First-principles data

Within derived from HSE06, and from the study of a defect (r²SCAN, against HSE06's band edges), Na at the Mg position (Na_Mg) in Al2Mg15LiTe18 [P-1] is found to have a distance of the dopant's acceptor level from the nearer band edge of 1.19 eV.
Within HSE06+D3, luzonite-type In0.25Ga0.75As is found to have a net moment of 0.00 μB per atom.